First-principles data

compound & symmetry & case & theory & remark & result & experiment \\
\hline
ordered Na0.5Li0.5Cl & P4/mmm, no. 123 & - & DFT-PBEsol & - & mean atomic volume 19.8 Å³/atom & - \\
GeSi3 & C2 & (100) surface, 10.1 Å film, hydrogen-capped & DFT-PBE & - & slab thickness between the outermost non-H nuclei 8.009 Å; minimum interatomic distance excluding H atoms 2.313 Å & - \\
HfZrN2 & I41/amd & neutral Zr vacancy, 32-atom cell & DFT-PBE & - & near-Fermi-level density of states (DOS, window half-width ≈ 0.4 eV) 0.268 states/eV per atom & - \\
ordered Na0.5Li0.5Se0.75S0.25 & P3m1, no. 156 & - & DFT-PBE & - & calculated energy gap 0.46 eV & - \\
Al5GaN6 & Cm, no. 8 & neutral v_Al (site 2 of 5), 36-atom cell, from the pure elements & PET-OMat-S (machine-learned potential) & - & defect formation enthalpy ΔH_f 9.37 eV & - \\
B1 HfN & - & - & DFT-PBEsol & - & formation energy -1.98 eV atom⁻¹ & formation enthalpy -88.2 kcal/mol, or -1.91 eV/atom (B1, 298 K) \\
GaAs & P63/mmc & - & AM05 & - & calculated energy gap 0.00 eV & GaAs (phase not stated): band gap 1.42 eV (298 K, direct, high purity) \\
hexagonal FeGe (10-10) & P6/mmm, no. 191 & 14.3 Å film & DFT-PBE & - & surface energy γ 1.45 J m-2 & - \\
WSiC2 & P3m1, no. 156 & - & DFT-PBEsol & - & lowest optical-branch frequency at the BZ center (negative for an imaginary mode) 146.9 cm-1 & - \\
TiO2(B) & C2/m & (100) surface, 17.5 Å film & BLYP & - & VBM depth below vacuum 7.08 eV & TiO2 (anatase, I41/amd): ionisation energy 7.3 eV (valence band maximum relative to vacuum) \\
Al2CuIr (1 1 0) & Cmme, no. 67 & 10.8 Å film & rev-vdW-DF2 & doubtful: it includes the strain energy of another functional's geometry & surface energy γ 1.82 J m-2 & - \\
B31 NiSi (1 0 0) & - & 5.1 Å film & DFT-PBEsol & - & mean NN distance 2.259 Å; film thickness (nucleus to nucleus) 4.108 Å; shortest nearest-neighbor distance 2.244 Å & - \\